Computed values

When a (120)-oriented Zn$_3$HgS$_4$ surface (#31) is calculated with DFT (r2SCAN), the surface energy per unit area is 0.39 J m⁻².